DFT results

When the reaction N-H* + Hf(MeCp)2Me(OMe) → N-Hf(MeCp)2(OMe)* + CH4 (Hf(MeCp)2Me(OMe) = methoxo(methyl)bis(methylcyclopentadienyl)hafnium) at a full inhibitor layer of acetylacetone (enol) (bound by Hacac + NH2* → C5H7O2* + NH3; 3.4 per nm²), less one molecule per cell, on amorphous Si3N4 with 4.3 NH2 and 4.3 NH per nm² (1.16 nm² cell) is calculated with ωB97M-V//r2SCAN+rVV10 (remark: not checked against measurements; an unconfirmed saddle; its edge-sharing tetrahedra may be unusually reactive; one patch of a glass that a learned potential made; the slab has a lower form), the ΔE_TS (vs. separated reactants) is 1.40 eV, the energy barrier with respect to the adsorbed state is 2.49 eV and the shift of the transition-state energy by the inhibitor, inhibited less uninhibited surface, each at its best site is 1.43 eV.
When polar orthorhombic (Pca21) Hf₀.₅Zr₀.₅O₂ with Zn on 9.38% of the cation sites and compensating vacancies on 4.69% of the O sites (stress-free, one Zr₁₅Hf₁₄Zn₃O₆₁ SQS, homogeneous ferroelectric reversal along the tetragonal-mediated path) is calculated with r2SCAN+rVV10 (remark: not checked against measurements; the reversed state isn't stable), the barrier to reach the tetragonal phase is 11.2 meV per formula unit.
We ran rev-vdW-DF2//PBE0-D3(BJ) on the gas-phase reaction Ta(CH3)3Cl2 → Ta(CH2)(CH3)Cl2 + CH4 (remark: not checked against measurements) and found that its reaction enthalpy Δ_rH at T = 298 K is 52.2 kJ/mol.
We ran transition-state theory on HSE06-D3(BJ)//r2SCAN+rVV10 on the reaction Ru(tmm)(CO)3 → Ru(tmm)(CO)2* + CO (Ru(tmm)(CO)3 = tricarbonyl(trimethylenemethane)ruthenium) at a full inhibitor layer of 3-hexyne (bound by hexyne + H* → C6H11*; 3.0 per nm²) on hydroxylated monoclinic ZrO₂(-111) with 4.5 bridging OH nm⁻² (10 Pa gas pressure, 1.33 nm² cell) (remark: not checked against measurements; from a constrained structure, not a true saddle; the final products' energy is unknown; with estimated vibrations) and found that its log10(net TOF / s⁻¹) at 150 °C, without competing reactions is -48.5, its log10(net TOF / s⁻¹) at 250 °C, without competing reactions is -39.4 and its log10(net TOF / s⁻¹) at 350 °C, without competing reactions is -33.2.
We ran ωB97M-V//ωB97X-D3(BJ) on the gas-phase dissociation B(GeH3)Cl2⁻ → BCl2⁻ + GeH3 (remark: not checked against measurements) and found that its 0 K dissociation energy is 2.76 eV.
When an O atom (bonded to 3 In; 3.51 Å from the defect) at an O vacancy holding one H (charge +1; as H on metal; the missing O was bonded to 1 In and 2 Ga; nearest metals Ga at 2.1 Å, Ga at 2.5 Å, In at 3.1 Å, Ga at 3.2 Å and Ga at 3.6 Å) in amorphous In-Ga-O with In:Ga = 2:1 is calculated with LAK on r2SCAN geometries (remark: such values missed their lab check; a learned potential made the glass), the electric quadrupole coupling constant C_Q of the O-17 nucleus is 5.62 MHz.
When a C atom (bonded to F and 2 C, and to Ir of the surface; one of 2 alike) of intact adsorbed hexafluorobutadiene on Ir(111), with a quarter layer of O in fcc hollows (2×2) (coverage 0.98 per nm²) is calculated with RPBE ΔSCF on r2SCAN+rVV10 geometries (remark: its lab check passed, but had no case like this; at best metastable, as a reacted form is lower; a bond of the surface opens), the C 1s BE (vs. E_F, one-point calibration to experiment) is 286.19 eV.
When the Σ9 (114)[1-10] symmetric tilt grain boundary in bcc Ta is calculated with PBEsol + Landauer transport (remark: the same calculation in r2SCAN missed its lab check; may include another fault beside the boundary; may depend on the cell's size), the RA product is 1.18 fΩ m², the mean electron reflectance is 68.0 % and the Landauer conductance per unit area is 0.5775 ×10¹⁵ S/m².
When La- and W-codoped o-ZrO₂ (Pca2₁), La at 6.25% and W at 3.12% of the cation sublattice (stress-free, one Zr₂₉La₂WO₆₄ SQS, monodomain, 1 = long axis, 3 = polarization direction with fluorite as the nonpolar reference) is calculated with LDA (remark: not checked against measurements), the elastic stiffness coefficient c44 (Voigt notation) is 82 GPa, the elastic stiffness coefficient c55 (Voigt notation) is 83 GPa and the elastic stiffness coefficient c66 (Voigt notation) is 117 GPa.
We ran HSE06 on r2SCAN geometries on a Zn atom (bonded to 6 O; 3.93 Å from the defect) at interstitial H (charge -1; as a hydroxyl; nearest metals Ga at 2.4 Å, Ga at 2.5 Å, Ga at 2.7 Å, In at 2.8 Å and Ga at 2.9 Å) in InGaZnO₄ with an amorphous structure (remark: such values missed their lab check; a learned potential made the glass; it may ionize in a larger cell; metals trap two of the electrons, and in HSE06 such forms are almost never as stable as charge +1) and found that its ⁶⁷Zn quadrupole coupling C_Q (eQV_zz/h) is 20.4 MHz.
When tBuNH2 adsorbed on hydroxylated anatase TiO2(001), with 4.7 terminal OH per nm² (molecular adsorbate, areal density 0.78 nm⁻²) is calculated with r2SCAN+rVV10 (remark: the real surface's reconstruction is left out; at best metastable, as a reacted form is lower in r2SCAN+rVV10), the slab deformation energy is 0.54 eV, the adsorbate strain energy (distortion/interaction analysis) is 0.05 eV, the adsorbate-surface interaction energy E_int at the adsorbed geometry is -1.77 eV and the change in nonlocal dispersion energy on adsorption is -0.37 eV.
When the reaction O-H* + HfCl4 → O-HfCl3* + HCl (first ligand exchange) on hydroxylated m-HfO₂(-111) (2.3 terminal OH nm⁻², 2.3 bridging OH nm⁻²) (slab model with a 1.31 nm² lateral cell) is calculated with ωB97M-V//r2SCAN+rVV10 (remark: not checked against measurements), the energy change on going from the separated reactants to the separated products is -2.02 eV, the ΔE_rxn from the separated reactants to the adsorbed products, prior to desorption is -2.34 eV and the E_des of the gaseous product is 0.32 eV.
When the etch step (*O)2SiF2 + FNO(g) → (*O)SiF3 + *ONO (FNO breaking the Si-O back bond) on α-quartz SiO₂(0001) with 9.7 × 10¹⁴ F atoms/cm² (simulation box with 1.44 nm² in-plane area) is calculated with HSE06-D3(BJ)//r2SCAN+rVV10 with a CCSD(T) cluster correction (remark: r2SCAN+rVV10 missed its lab check on barriers; a lower path may exist), the reaction barrier measured from the adsorbed initial state is 0.86 eV, the transition state energy E_TS referenced to the free reactants is 0.71 eV, the activation energy of the reverse reaction is 0.41 eV and the effective activation energy E_a,eff (greatest rise from any state to any later state) is 0.86 eV.
We ran r2SCAN-D4//ωB97X-D3(BJ) on gas-phase ion-pair production with cation rearrangement (e⁻ + HfCl₃(NC₄H₈) → HfCl₃⁻ + NC₄H₈⁺ + e⁻) (ligand: pyrrolidino) (remark: not checked against measurements) and found that its thermochemical threshold at 0 K is 8.28 eV.
We ran PBEsol on a tantalum vacancy (V_Ta) in hexagonal TaSi₂ (P6₂22) (remark: the same calculation in r2SCAN missed its lab check on diffusion in compounds; a lower path may exist) and found that its basal-plane migration energy is 5.21 eV, its Q⊥c (formation plus migration), stoichiometric crystal at 300 °C is 7.31 eV, its E_m along c is 5.21 eV and its activation energy for diffusion along c (formation + migration), stoichiometric crystal at 300 °C is 7.31 eV.
When CCCH₂CH(O)CC* → CCCH₂CHO* + C2* on W(110) is calculated with r2SCAN+rVV10//rev-vdW-DF2 (remark: the same calculation in rev-vdW-DF2 missed its lab check; the barrier may be too low, as DFT didn't follow the whole path), the activation energy from the adsorbed reactant is 0.73 eV.
When cyclo[C(CH(CH₃)₂)CH₂CH₂CH(CH₃)CHCH] adsorbate on the (0001) surface of ruthenium is calculated with r2SCAN+rVV10//rev-vdW-DF2 (remark: the same calculation in rev-vdW-DF2 missed its lab check), the reaction energy of formation from gaseous CH₄ and gaseous H₂ is 6.33 eV.
We ran r2SCAN on an O atom (bonded to 1 Ga and 2 Zn; 1.73 Å from the defect) at interstitial H (charge +1; as a hydroxyl; nearest metals Zn at 2.4 Å, Zn at 2.5 Å, Ga at 2.6 Å, In at 2.7 Å and In at 2.8 Å) in amorphous phase of In-Ga-Zn-O with 4:2:3 cation stoichiometry (remark: not checked against measurements; a learned potential made the glass; without the cell's charged background, about 0.2 eV higher per unit of positive charge; with the core hole its sign may differ) and found that its initial-state O 1s core-level shift (CLS) from the mean O binding energy in the defect-free film is 0.19 eV and its initial-state O 1s core-level shift (CLS) from the same atom's binding energy in the pristine structure is 0.35 eV.
When a Zn atom (neighbours O at 1.94, 2.01 and 2.14 Å; nearest metal Ga at 2.87 Å; 2.02 Å from the defect) with the most spin in its sphere at an O vacancy (charge +1; the missing O was bonded to 2 In and 2 Zn; nearest metals Zn at 2.0 Å, Zn at 2.0 Å, In at 2.5 Å, In at 2.7 Å and Zn at 2.8 Å) in amorphous In-Ga-Zn oxide (In:Ga:Zn = 5:1:3) is calculated with LAK on r2SCAN geometries (remark: a learned potential made the glass; it may ionize in a larger cell; this form is never the stable one in HSE06), the s-orbital spin population in the atom's PAW sphere is 0.085 electrons, the n_p↑ − n_p↓ within the atomic PAW sphere is 0.054 electrons and the spin-up minus spin-down d occupation in the atom's PAW sphere is -0.003 electrons.
When a substitutional silicon impurity at the oxygen site (Si_O) in ferroelectric NbLiO₃ (R3c) is calculated with r2SCAN with HSE06 band edges + a polaron self-interaction correction (remark: a charge may not be stable; the host's gap is unsure), the (+/2+) defect level above the top of the valence band is 4.37 eV and the (+/2+) defect level below the bottom of the conduction band is 0.67 eV.
When IrSn4 (Ccce) (r2SCAN structure, axes c < a < b) is calculated with r2SCAN + Boltzmann transport with a constant mean free path (remark: this method missed its lab check), the n_H(295 K) from the magnitude of the mean Hall coefficient is 1.18 ×10²² cm⁻³ and the Hall mobility μ_H at 295 K per nanometer of mean free path is 2.71 cm²/Vs.
When the insertion channel of the gas-phase SiCl₂ + MoCl₄ reaction leading to Mo(SiCl₃)Cl₃ is calculated with ωB97M-V//ωB97X-D3(BJ) (remark: this method missed its lab check on transition metals' reaction enthalpies), the enthalpy change of the reaction at 298 K is -157.5 kJ/mol, the reaction free energy ΔG at 100 °C and 1 bar is -92.4 kJ/mol, the reaction free energy ΔG at 200 °C and 1 bar is -74.0 kJ/mol, the reaction free energy ΔG at 300 °C and 1 bar is -55.5 kJ/mol and the reaction free energy ΔG at 400 °C and 1 bar is -37.1 kJ/mol.
When the reaction CH2NH2* → CHNH2* + H* on Al/Co-terminated CoAl(110) is calculated with r2SCAN+rVV10//rev-vdW-DF2 (remark: not checked against measurements; the slab's lower magnetic state isn't used), the reaction energy relative to isolated adsorbed species, without coadsorbate interactions is -0.45 eV.
When a freestanding (100)-oriented film of rocksalt MgO (Fm-3m, 8 cation layers thick) (under +2% biaxial strain, clean surfaces) is calculated with r2SCAN+rVV10 (remark: not checked against measurements; the k-mesh can miss a band edge), the energy from the valence band maximum to the vacuum level (average of both surfaces) is 5.46 eV, the average electron affinity (EA) of the top and bottom surfaces is 1.32 eV and the computed bandgap energy (counting any surface states) is 4.15 eV.